DFT results

With HSE06-D3(BJ)//r2SCAN+rVV10 with a ωB97M-V cluster correction, we obtain for the etch step (*O)Si(OH)3 + H2O(g) → *OH + Si(OH)4(g) (H2O breaking the last Si-O back bond; once the site has reacted with 2 H2O) on α-quartz SiO2(10-10) with 7.6 vicinal silanols per 100 Å² (1.31 nm² cell) (remark: not checked against measurements) a binding energy of the reactant to the surface (negative if bound) of -0.76 eV, a reaction energy from separated reactants to separated products of 0.82 eV, an energy of reaction from infinitely separated reactants to surface-bound products prior to desorption of -0.19 eV and an energy required to desorb the volatile reaction product of 1.01 eV.
With HSE06-D3(BJ)//r2SCAN+rVV10 with a ωB97M-V cluster correction, we obtain for the etch step (*C)2(*CH)CH + CH3(g) → (*C)2(*CH)C• + CH4(g) (CH3• taking H) on diamond(100)-(2×1) with 1 H per dimer carbon (2 per dimer) (1.01 nm² cell) (remark: not checked against measurements) a binding energy of the reactant to the surface (negative if bound) of -0.11 eV, a reaction energy from separated reactants to separated products of -0.04 eV, an energy of reaction from infinitely separated reactants to surface-bound products prior to desorption of -0.18 eV and an energy required to desorb the volatile reaction product of 0.14 eV.